DFT results

| crystal | symmetry | system | theory | remark | result |
|---|---|---|---|---|---|
| BaIr2As2 | I4/mmm | - | DFT-PBEsol | doubtful: it relaxed to a cell whose proportions differ from the given one's by over 8% | electronic DOS in a window of about ±0.4 eV centered on the Fermi energy 0.483 states/eV per atom |
| dititanium carbide (Ti2C) | Pbcn | - | DFT-r2SCAN | - | electronic DOS in a window of about ±0.4 eV centered on the Fermi energy 0.727 states/eV per atom; relative energy vs. the Fd-3m polymorph 61.53 meV/atom |
| Mo2O3 | R-3c | - | DFT-HSE06 | - | electronic DOS in a window of about ±0.4 eV centered on the Fermi energy 0.111 states/eV per atom |
| Y2HfN2 | C2/m | - | DFT-r2SCAN | - | electronic DOS in a window of about ±0.4 eV centered on the Fermi energy 0.560 states/eV per atom |
| MgCdRh2Ge | Cm | - | DFT-HSE06 | - | electronic DOS in a window of about ±0.4 eV centered on the Fermi energy 0.344 states/eV per atom; frequency of the highest optical mode at Γ in the computed cell 330.6 cm-1 |
| YZnPtGe2 | F222 | - | DFT-HSE06 | - | electronic DOS in a window of about ±0.4 eV centered on the Fermi energy 0.170 states/eV per atom; frequency of the highest optical mode at Γ in the computed cell 290.8 cm-1 |
| V8NiPd3 | C2/m | - | SG4 | - | electronic DOS in a window of about ±0.4 eV centered on the Fermi energy 1.042 states/eV per atom; enthalpy of mixing ΔH_mix from the Fmmm end members V2Pd and V2Ni 5.303 meV/atom |
| In7N3Sb4 | R3 | at 4 GPa | DFT-r2SCAN | - | electronic DOS in a window of about ±0.4 eV centered on the Fermi energy 0.191 states/eV per atom |
| TaCr2S6 | C2/m | - | DFT-PBEsol | - | electronic DOS in a window of about ±0.4 eV centered on the Fermi energy 0.488 states/eV per atom; spin polarisation of the electronic states near the Fermi level 70.46 %; largest atomic spin magnetic moment 2.924 Bohr magnetons |
| V3PdCu | Fmm2 | - | DFT-r2SCAN | - | electronic DOS in a window of about ±0.4 eV centered on the Fermi energy 0.873 states/eV per atom |
| HfNb2Ru3N6 | P312 | - | DFT-r2SCAN | - | electronic DOS in a window of about ±0.4 eV centered on the Fermi energy 0.458 states/eV per atom |
| HfTi4S3Se7 | P3m1 | - | DFT (LDA) | - | electronic DOS in a window of about ±0.4 eV centered on the Fermi energy 0.386 states/eV per atom |
| Sr2PdPtGe6 | Amm2 | - | DFT (LDA) | - | electronic DOS in a window of about ±0.4 eV centered on the Fermi energy 0.321 states/eV per atom; enthalpy of mixing ΔH_mix from the I4mm end members SrPdGe3 and SrPtGe3 1.165 meV/atom |
| V2CN | Amm2 | on the lattice of Ta2CN | SOGGA | - | electronic DOS in a window of about ±0.4 eV centered on the Fermi energy 0.586 states/eV per atom |
| Ba9Te2Se | C2/m | - | DFT-PBEsol | - | electronic DOS in a window of about ±0.4 eV centered on the Fermi energy 1.317 states/eV per atom |
| ordered Co2Si0.5Ge0.5 | P4/mmm | - | optB86b-vdW | - | electronic DOS in a window of about ±0.4 eV centered on the Fermi energy 1.579 states/eV per atom |
| FePd2Cu | Fmmm | - | DFT-r2SCAN | - | electronic DOS in a window of about ±0.4 eV centered on the Fermi energy 0.432 states/eV per atom; spin polarisation of the electronic states near the Fermi level -48.04 %; largest atomic spin magnetic moment 3.476 Bohr magnetons |
| NiPdIn4 | P4/mmm | - | DFT-PBEsol | doubtful | electronic DOS in a window of about ±0.4 eV centered on the Fermi energy 0.379 states/eV per atom |
| MoWFe6Si4 | I4/mmm | - | DFT-r2SCAN | - | electronic DOS in a window of about ±0.4 eV centered on the Fermi energy 0.506 states/eV per atom; frequency of the highest optical mode at Γ in the computed cell 463.5 cm-1; enthalpy of mixing ΔH_mix from the P4/mmm end members WFe3Si2 and MoFe3Si2 -0.415 meV/atom |
| W2InGaO8 | Imm2 | at 6 GPa | HSE12 | - | electronic DOS in a window of about ±0.4 eV centered on the Fermi energy 0.201 states/eV per atom |
| TaAsO | P21/c | - | DFT (LDA) | - | electronic DOS in a window of about ±0.4 eV centered on the Fermi energy 0.431 states/eV per atom |
| TaTi5C3N3 | P4mm | - | DFT-PBEsol | - | electronic DOS in a window of about ±0.4 eV centered on the Fermi energy 0.326 states/eV per atom; Hill shear modulus 208.1 GPa; isotropic Young's modulus in the Voigt–Reuss–Hill (VRH) scheme 505.6 GPa; C11 556.1 GPa; C12 197.0 GPa; C13 132.7 GPa |
| GeNb2GaSb2 | P-4m2 | - | r2SCAN-L | - | electronic DOS in a window of about ±0.4 eV centered on the Fermi energy 0.377 states/eV per atom |
| MgCdPd3Si | R3m | - | DFT-PBEsol | - | electronic DOS in a window of about ±0.4 eV centered on the Fermi energy 0.276 states/eV per atom |
| CaPdNiP2 | F222 | - | DFT-HSE06 | - | electronic DOS in a window of about ±0.4 eV centered on the Fermi energy 0.316 states/eV per atom |
| ordered CoSn1.5Si0.5 | Pn-3m | - | DFT-r2SCAN | - | electronic DOS in a window of about ±0.4 eV centered on the Fermi energy 0.479 states/eV per atom |
| In3SbSeS | Cmcm | - | revTPSS | - | electronic DOS in a window of about ±0.4 eV centered on the Fermi energy 0.321 states/eV per atom |
| Y8Si5C | I-4 | +1.2% biaxial strain in the (001) plane | DFT-HSE06 | - | electronic DOS in a window of about ±0.4 eV centered on the Fermi energy 0.268 states/eV per atom; E(ε) − E(0) 3.769 meV/atom; average in-plane stress (tensile positive) 2.100 GPa |
| Cr3Co6In2Ga | Immm | - | vdW-DF-cx | - | electronic DOS in a window of about ±0.4 eV centered on the Fermi energy 1.155 states/eV per atom; spin polarisation of the electronic states near the Fermi level 68.44 %; largest atomic spin magnetic moment 1.887 Bohr magnetons |
| HfCo2Ag | P4/mmm | - | DFT-PBEsol | - | electronic DOS in a window of about ±0.4 eV centered on the Fermi energy 0.792 states/eV per atom; spin polarisation of the electronic states near the Fermi level -61.11 %; frequency of the highest optical mode at Γ in the computed cell 249.3 cm-1; largest atomic spin magnetic moment 0.509 Bohr magnetons |
| NiPtPd8Bi2 | C2/m | at 6 GPa | DFT-r2SCAN | - | electronic DOS in a window of about ±0.4 eV centered on the Fermi energy 0.782 states/eV per atom |
| NbNi2Si3 | Cm | - | MS-B86bl | - | electronic DOS in a window of about ±0.4 eV centered on the Fermi energy 0.380 states/eV per atom |